First-principles data

According to rev-vdW-DF2, Al(N(CH$_3$)$_2$)(C$_2$H$_5$)/γ-TiAl(110) (Al termination) has a shortest bond from adsorbate Al to surface Ti of 2.71 Å, a shortest bond from adsorbate Al to surface Al of 2.79 Å, a shortest bond from adsorbate N to surface Al of 2.00 Å, a Al-C bond length within the adsorbate of 2.00 Å, a C-C bond length within the adsorbate of 1.54 Å and a Al-N bond length within the adsorbate of 2.01 Å.